Simulation summary

| Crystal | Space group | System | Theory | Remark | Result |
|---|---|---|---|---|---|
| sapphire (Al₂O₃) | - | Ta_Al, charge -1, spin 3/2, about C3 symmetry, nucleus: Ta with 6 O at 2.11 to 2.16 Å, part of the defect and with the most spin | HSE06 hybrid DFT | transition-metal guests' couplings missed their lab check; much of the isotropic part may be the PAW potential's error; the PAW potential made test molecules' isotropic parts too large; the orbital term is left out, and may be large; the isotropic part lacks core polarization; in a test radical the isotropic part was over 25% off the all-electron value | isotropic part a_iso of the ¹⁸¹Ta hyperfine tensor -443 MHz |
| WO₃ | P2₁/c, #14 | N_O, Wyckoff site 4e with 2 W neighbors at an average distance of 1.97 Å, under the growth conditions most favorable to the defect, Δμ_N = -1.03 eV and Δμ_O = -2.3 eV relative to the elemental phases | r²SCAN with HSE06 band edges + a polaron self-interaction correction | not checked against measurements | E_f(q = +4, E_F = E_VBM) -4.62 eV; energy of defect formation with the Fermi level at the gap centre 1.59 eV |
| OH/4H-SiC(0001) (1 ML, Si on-top sites) | - | band of the O-H stretch of hydrogen-bonded OH bonded to Si (the highest in wavenumber of 3 such; 3 modes per cell) at the reacting site after the step O-H* + HfCl4 → O-HfCl3* + HCl, 1.0 nm² supercell | r²SCAN+rVV10 | an idealized termination; the product may have lower forms | intensity-weighted band center in the harmonic approximation 3672 1/cm; harmonic wavenumber with deuterium substituted for hydrogen 2673 1/cm |
| In-Ga-Zn oxide (amorphous, 3:1:2 metal atomic ratio) | - | O atom (bonded to 3 In; 3.86 Å from the defect) at interstitial H (charge +1; as a hydroxyl; nearest metals In at 2.4 Å, In at 2.4 Å, Ga at 2.4 Å, Zn at 2.6 Å and Zn at 3.2 Å) | r2SCAN meta-GGA | such values missed their lab check; a learned potential made the glass | ¹⁷O QCC (C_Q) 4.15 MHz; EFG tensor asymmetry 0.40 |
| (CH₃)₂NNH₂* on PhEt-covered Ru(0001) (1.3 PhEt nm⁻²) | - | 1.59 nm² cell, PhEt: ethylbenzene | optB88-vdW//rev-vdW-DF2 | the same calculation in rev-vdW-DF2 missed its lab check on clean surfaces; the clean surface's cell may differ in width | ΔΔE_ads vs. clean surface (positive = weaker binding) 0.35 eV |
| decomposition of SiHBr₃* into SiBr₃* and H* over the Mo/Si-terminated (110) facet of MoSi₂ in its tetragonal phase | - | - | RPBE//rev-vdW-DF2 | not checked against measurements | energy change of the surface reaction, each species adsorbed on its own -0.11 eV |
| clean Ge(001)-(2×1) apart from the reaction site | - | reaction SiCl3* → SiCl2* + Cl* (decomposition of an adsorbed fragment; the group's Cl moves to a surface Ge atom that is bonded to its site, and its Si atom bonds to a surface Ge atom that is bonded to its site) at neighbouring atoms of two dimers in one row (Ge-SiCl3 and Ge-Cl), surface cell area 2.56 nm² | transition-state theory on HSE06-D3(BJ)//r²SCAN+rVV10 | r2SCAN+rVV10 missed its lab check on barriers; a state with two lone dangling bonds may have a lower, spin-polarized form | log10(k/s⁻¹) at 300 °C 3.6; log10(k/s⁻¹) at 400 °C 5.0; log10(k/s⁻¹) at 500 °C 6.0 |
| baddeleyite (ZrO₂) | - | Cl_O-Ga_Zr pair, charge -1, spin 1/2, on the O site with 3 Zr at a mean 2.09 Å, about C1 symmetry, nucleus: O with 4 Zr at 2.12 to 2.30 Å, 2.12 Å from the atom with the most spin | HSE06 hybrid DFT | this charge is never the stable one | ¹⁷O Fermi contact term 1.22 MHz; anisotropic ¹⁷O hyperfine coupling constant b (A∥ = a + 2b) -6.58 MHz; net spin within the atom's Voronoi cell 0.073 electrons; local p-channel spin population (PAW-sphere projection) 0.015 electrons |